Computed values

formula & symmetry & system & theory & remark & result \\
\hline
SrInP & P4/nmm & (100) surface, 8.6 Å film & r²SCAN & - & E_surf 0.77 J/m2 \\
Al2Ca2ScSe6 & C2, monoclinic & - & AM05 & doubtful: it includes the strain energy of another functional's geometry & heat of formation -1.32 eV per atom \\
Na2TlAs & P21/m & - & PET-OMat-S (machine-learned potential) & - & volume per atom 27.4 Å³ per atom \\
Pd8AuSn2 & P-1 & In substituting for Sn, 1 in 6 & GGA-PBEsol & - & N(E) within ~0.4 eV of E_F 0.527 states/eV per atom \\
CuGaO4Sn2(1 0 0) slab & C2/m, monoclinic & film thickness 5.6 Å & SevenNet-l3i5 (machine-learned potential) & - & E_surf 0.23 J/m2 \\
Ir2NiO6(0 0 1) slab & P42/mnm, tetragonal & film thickness 4.6 Å & DFT-LDA & - & N(E) within ~0.2 eV of E_F 1.308 states/eV per atom; spin polarisation in the vicinity of the Fermi level 4.27 %; maximum atom-resolved spin moment 0.065 μB \\
SrNiAl2 & R-3m & - & MACE-MPA-0 (machine-learned potential) & without LO-TO splitting & highest phonon wavenumber at q = 0 (without LO–TO splitting) 334 cm-1 \\
BeCu3S4 & P-43m, cubic & - & LAK & doubtful: it includes the strain energy of another functional's geometry & heat of formation -0.54 eV per atom \\
Ag2In3(1 0 0) slab & P4/mbm, tetragonal & film thickness 3.7 Å & vdW-DF-cx & doubtful & N(E) within ~0.2 eV of E_F 0.431 states/eV per atom \\
Al3Co2Fe & P4/mmm, tetragonal & - & DFT-LDA & - & magnetization M 0.07 μ_B/atom \\
Pd2Pt6Si & Immm, orthorhombic & - & r²SCAN & - & heat of formation -0.16 eV per atom \\
HgMgTe3Zn(0 1 0) slab & Cm, monoclinic & film thickness 6.7 Å & r²SCAN & - & E_surf 0.29 J/m2 \\